Computed values

At the optB88-vdW level, Sc2Ta3C4(0 0 1) (C2/m) (6.9 Å thin film) shows a density of states within about 0.2 eV of the Fermi level of 0.618 states/eV per atom.
According to MS1, Nb4AlSiC2(11-20) (P-6m2) (7.8 Å thin film) has a density of states within about 0.2 eV of the Fermi level of 0.556 states/eV per atom.
At the GGA-PBEsol level, Ti3GaN(1 0 0) (P4/mbm) (8.5 Å thin film) shows a density of states within about 0.2 eV of the Fermi level of 1.037 states/eV per atom.
According to HSE12s, MgIrRhAl(1 1 0) (F-43m) (4.3 Å thin film) has a density of states within about 0.2 eV of the Fermi level of 0.461 states/eV per atom.